Calculated properties

With rev-vdW-DF2, we obtain for the band of the antisymmetric deformation of CH3 bonded to Si (4 modes per cell) at the reacting site after the step O-H* + SiMe3(NC4H8) → O-SiMe2(NC4H8)* + CH4 on OH-terminated amorphous SiO2 (4.1 OH nm⁻²) (1.5 nm² cell) (remark: not checked against measurements; one small patch, and a learned potential made the glass; the product may have lower forms) an infrared band strength per cell for out-of-plane polarisation of 7.9 km/mol.